Within r²SCAN, SrCa3Hf4Sb8 (R-3m) is found to have a volume of 28.5 Å³ per atom.

Within r²SCAN, the BaReF6 (11-20) surface (R-3m) (t_film = 11.2 Å) is found to have a surface energy of 0.28 J/m².

Within r²SCAN, a vanadium-for-Zr substitution in Hf3Zr3NbN8 (R-3m) (on 1 of 6 sublattice sites) is found to have a density of states within about 0.4 eV of the Fermi level of 0.273 states/eV per atom, a spin polarisation near the Fermi level of -2.06 %, a net spin moment of the cell of 2.154 μB and a largest spin moment on one atom of 1.903 μB.

Within HSE12s+SOC, the TiTaW2 (110) surface (F-43m) (t_film = 4.5 Å) (remark: doubtful: it includes the strain energy of another functional's geometry) is found to have a surface energy of 2.88 J/m².

The (010) surface of MgBeSe2 (Cm) (9.6 Å film) was studied in PBEsol, where its surface energy equals 0.46 J/m².

An I-for-Te substitution (ITe) (site 3 of 3) in Sc5GeTe5 (P-1) (on 1 of 15 sublattice sites) was studied in r²SCAN, where its substitution energy equals 0.46 eV.

Within r²SCAN, Nb substituting for Ti (site 1 of 2) in Ti3Sn (I4/mmm) (1 in 27) is found to have a substitution energy of 0.49 eV.

Within HSE06, the Ta3O7F (010) surface (Cmmm) (t_film = 10.7 Å) is found to have an ionization potential of 6.54 eV.